When an In dangling bond (backed by two P and one O) near the interface of Al2O3 on In-terminated InP(001) (0.3 Å into the InP from interface 2, the lower cation-terminated (001) face of InP against Al2O3) is calculated with TASK (remark: one site in one model; a metastable level in HSE06; the same calculation in HSE06 failed its lab check on Si and SiC), the (0/-1) charge transition level above the VBM of InP is 1.55 eV.
We ran r²SCAN+rVV10 on iPrOH adsorbed on Co(0001), with a full layer of H in fcc hollows (coverage 1.19 per nm², intact) (remark: not checked against measurements) and found that its adsorption energy (negative if bound) is -0.38 eV.
When the formation of CH3COOH and GeF3(OSiH3) from CH3C(O)OOH and GeF3(SiH3) in aqueous solution (undissociated molecules at 1 mol/L in pure water, no explicit solvent) is calculated with ωB97M-V/SMD//B3LYP-D4 (remark: checked against only a few measurements), the change in Gibbs energy on reaction at 25 °C is -403.7 kJ/mol and the ΔE_rxn (electronic) is -409.0 kJ/mol.
We ran RPBE on rescaled r²SCAN geometries on a free-standing 0.95 nm diameter [10-10] nanowire of Os [P63/mmc] (24 atoms per repeat, 300 K, current along the wire) (remark: not checked against measurements; functionals differ widely on its moments) and found that its ballistic electrical conductance for a chemical potential shift of -0.2 eV is 5.72 G₀, its ballistic electrical conductance for a chemical potential shift of -0.1 eV is 5.51 G₀, its ballistic electrical conductance for a chemical potential shift of +0.1 eV is 6.40 G₀ and its ballistic electrical conductance for a chemical potential shift of +0.2 eV is 6.02 G₀.
We ran PBE0-D3(BJ)//ωB97X-D3(BJ) on the gas-phase dissociative ionization e⁻ + MnMe(CO)4 → Mn(CO)4 + CH3⁺ + 2 e⁻ (remark: not checked against measurements; a ground state's spin is unsure) and found that its minimum energy thermochemically required for the reaction at 0 K is 12.04 eV.
When N on O's site in bixbyite In2O3 [Ia-3] (charge 0, spin 1/2, about C1 symmetry, nucleus: In with 5 O at 2.17 to 2.21 Å and 1 N at 2.19 Å, 2.19 Å from the atom with the most spin) is calculated with HSE06, the quadrupolar coupling constant CQ of ¹¹⁵In is 178 MHz, the nuclear quadrupole coupling asymmetry η is 0.87, the integrated spin magnetization in the atom's Voronoi volume is -0.003 electrons, the spin-up minus spin-down s occupation in the atom's PAW sphere is -0.006 electrons, the p-orbital spin population in the atom's PAW sphere is -0.004 electrons and the d-orbital spin population in the atom's PAW sphere is 0.002 electrons.
When polar orthorhombic (Pca2_1) Hf0.5Zr0.5O2, La on 3.12% of cation sites, Sc on 3.12% of cation sites, compensating O vacancies on 1.56% of O sites (stress-free, one quasi-random Hf15Zr15LaScO63 cell, uniform polarization reversal with oxygen crossing the cation planes, through Pbcm) is calculated with HSE06 on r²SCAN+rVV10 geometries, the computed band gap Eg (at the transition state) is 4.87 eV.
We ran LDA on r²SCAN geometries on glide on (110) with slip vector 1/2[1-11] in CoAl [#221] (under 3% compressive strain along the plane's normal, counting the work against that constant stress) (remark: not checked against measurements) and found that its γus (normal relaxation only) is 1777 mJ/m² and its generalised stacking fault energy at complete slip, with relaxation restricted to the normal direction is 1685 mJ/m².
We ran B2GP-PLYP-D3(BJ)//ωB97X-D3(BJ) on gaseous Ir(O)H2 (name: dihydridooxoiridium) (remark: not checked against measurements) and found that its vertical IE is 9.75 eV, its IE_ad is 9.17 eV, its vertical electron affinity EA_v is 1.96 eV, its EA (adiabatic) is 2.18 eV and its vertical electron detachment energy of the anion is 2.36 eV.
We ran transition-state theory on PBEsol with r²SCAN+rVV10's prefactor on a single Ru adatom on Mo(110) with 0.25 ML Ta substituted into the top layer (remark: not checked against measurements; the added element's arrangement is assumed) and found that its rate constant k_hop(25 °C) per path, easiest direction is 0.00082 s⁻¹, its rate constant k_hop(100 °C) per path, easiest direction is 1.0 s⁻¹, its rate constant k_hop(250 °C) per path, easiest direction is 3300 s⁻¹ and its rate constant k_hop(400 °C) per path, easiest direction is 300000 s⁻¹.
We ran r²SCAN+rVV10 on wurtzite Al0.67Sc0.33N doped with 8.33% Ga on the cation sites ((0001) film at 0% biaxial strain, one quasi-random Al28Sc16Ga4N48 cell, single domain) (remark: this method missed its lab check) and found that its substrate-clamped piezoelectric constant d33,f in the out-of-plane direction is 11.63 pm/V.
We ran ωB97M-V//ωB97X-D3(BJ) on gaseous PMe2(NCO) (name: (isocyanato)dimethylphosphine) (remark: the ion is at best metastable) and found that its N 2p AO contribution to the excess-electron MO (fragmented anion) is 39 %, its O 2p AO contribution to the excess-electron MO (fragmented anion) is 28 %, its P 3p AO contribution to the excess-electron MO (fragmented anion) is 23 %, its C 2p AO contribution to the excess-electron MO (fragmented anion) is 7 % and its RMS radius of the excess-electron orbital in the fragmented anion is 2.3 Å.
We ran rev-vdW-DF2 on the elementary step CH2CHCHC* + O* → CHCHCHC* + OH* on Ru(10-11) (remark: a lower path, on which other bonds change too, may exist) and found that its length of the breaking C-H bond in the transition state is 1.57 Å, its d(H–O) at the transition state for the incipient bond is 1.28 Å, its imaginary frequency of the transition state (magnitude, rigid slab) is 1597 1/cm, its net Bader charge of the adsorbate at the transition state is -1.56 e and its zero-point energy correction to the forward activation energy is -0.14 eV.
We ran r²SCAN+rVV10 on a free-standing (010) film of 6 cation layers cut from monoclinic (P21/c) ZrO2 (at -1.5% biaxial strain, bare) (remark: not checked against measurements) and found that its in-plane stress along the 5.05 Å cell edge in the bulk crystal at the same strain (tensile positive) is -3.93 GPa, its in-plane stress perpendicular to the 5.05 Å cell edge in the bulk crystal at the same strain (tensile positive) is -3.21 GPa, its unsigned in-plane shear stress of the strain-matched bulk in the direction of the 5.05 Å cell edge is 1.34 GPa, its longitudinal surface stress along the 5.05 Å edge of the surface cell (negative if compressive) is -0.53 N/m, its in-plane surface stress normal to the 5.05 Å lattice vector (positive = tensile) is 2.16 N/m and its absolute value of the shear surface stress τxy with x parallel to the 5.05 Å lattice vector is 0.47 N/m.
When a surface Zn atom (bonded to 3 O, and to O of the adsorbate; 3.4 Å below the adsorbate-free surface's top heavy atom) beside the adsorbed product of the step O-Zr(NEtMe)3* + H2O → O-Zr(NEtMe)2(OH)* + HNEtMe (earlier: Zr(NEtMe)4 binds at O-H and loses NEtMe as HNEtMe) on non-crystalline InGaZnO4 carrying 6.9 OH per nm² of surface (coverage 0.86 per nm²) is calculated with PBEsol ΔSCF on r²SCAN+rVV10 geometries (remark: its lab check passed, but had no case like this; one small patch, and a learned potential made the glass; the surface is metastable, as it has a lower form; its calibration, in a metal, may not carry over; the product may have lower forms), the zinc 2p3/2 ionisation energy referred to the adsorbate-free surface's vacuum level after calibration against a single measured line is 1025.77 eV.
When the Cu adatom on the Al-terminated (11-1) surface of C2/m CuAl (top atoms shifted to the lowest form found in the cut's own cell, cell with β = 125°) is calculated with r2SCAN (remark: not checked against measurements; another, rearranged cut of this plane is lower; this form of the face wouldn't be stable in equilibrium), the Vineyard attempt frequency across [1-10] is 6.0 THz and the size of the imaginary frequency along the reaction coordinate at the transition state, jump across [1-10] is 1.4 THz.
We ran ωB97M-V//ωB97X-D3(BJ) on gaseous Sn(CH2SiMe3)Cl3 (name: trichloro(trimethylsilylmethyl)tin) and found that its Cl 3p AO contribution to the excess-electron MO (optimized anion) is 35 %, its Sn 5s AO contribution to the excess-electron MO (optimized anion) is 27 %, its Sn 5p AO contribution to the excess-electron MO (optimized anion) is 26 %, its C 2p AO contribution to the excess-electron MO (optimized anion) is 6 % and its r_rms (added-electron orbital, anion at its optimized geometry) is 2.3 Å.
When H_C in 4H-SiC (on the 2a site with 4 Si neighbours at a mean 1.89 Å, with the pure elements as reservoirs) is calculated with r²SCAN with HSE06 band edges (remark: not checked against measurements), the formation energy (EF = Eg/2) is 4.44 eV and the ground-state defect charge for EF − EV = Eg/2 is 1 e.
We ran rev-vdW-DF2 on the band of the bend of H bonded to Ge and Si (the higher in wavenumber of 2 such; one mode per cell) at the reacting site after the step GeH3* → GeH* + H2(g) (at two bonded surface atoms (Si-GeH3 and Si-H)) on H/Si(110) (H-capped everywhere but the reacting site) (1.3 nm² cell) (remark: the product may have lower forms) and found that its ω_harm is 766 1/cm.
When the polar Pca2₁ phase of ZrO2 with 6.25 cat.% Y and 6.25 cat.% Ta ((001) film at 0% biaxial strain, one quasi-random Zr28Y2Ta2O64 cell, uniform polarization reversal through the tetragonal structure) is calculated with r²SCAN+rVV10, the average volume per cation in the transition-state structure is 34.12 Å3 and the computed band gap Eg (at the transition state) is 4.34 eV.
When the band of the O-H stretch of hydrogen-bonded OH bonded to Si (the higher in wavenumber of 2 such; one mode per cell) at the reacting site before the step O-H* + O-SiCl3* → (O)2SiCl2* + HCl (earlier: SiCl4 binds at O-H and loses Cl as HCl) on amorphous SiO2 surface carrying 4.1 × 10¹⁴ OH/cm² (1.5 nm² cell) is calculated with rev-vdW-DF2 (remark: not checked against measurements; one small patch, and a learned potential made the glass), the infrared intensity I⊥ (per cell, field perpendicular to the surface plane) is 31 km/mol.
We ran r²SCAN+rVV10//rev-vdW-DF2 on the surface reaction CCC_ads → C2_ads + C_ads at the Si-terminated (111) surface of CoSi2 (remark: not checked against measurements; the surface itself rearranges) and found that its reaction energy with each species adsorbed separately is 0.43 eV.
We ran HSE06-D3(BJ) on the band of the bend of NH bonded to two Si (the higher in wavenumber of 2 such; one mode per cell) at the reacting site before the step N-H* + SiMe3Cl → N-SiMe2Cl* + CH4 on β-Si3N4(0001) with 6.0 NH2 and 6.0 NH per nm² (1.5 nm² cell) (remark: not checked against measurements) and found that its infrared intensity I⊥ (per cell, field perpendicular to the surface plane) is 9.5 km/mol.
When the reaction Cl* + H* → HCl(g) (recombinative desorption) at two neighbouring atoms of a step's edge (Ge-Cl and Ge-H) on otherwise H-terminated Si(001)-(2×1) with nonrebonded SB steps (4.73 nm² cell) is calculated with transition-state theory on r²SCAN+rVV10 (remark: this method missed its lab check on barriers; a spin crossing wasn't calculated; a state with two lone dangling bonds may have a lower, spin-polarized form; the products lie above the transition state; the saddle may be that of another motion), the log10 of the rate coefficient for crossing the barrier, in s⁻¹, at 400 °C is -2.7, the log10 of the rate coefficient for crossing the barrier, in s⁻¹, at 600 °C is 1.2, the log10 of the rate coefficient for crossing the barrier, in s⁻¹, at 800 °C is 3.6 and the log10 of the rate coefficient for crossing the barrier, in s⁻¹, at 1000 °C is 5.3.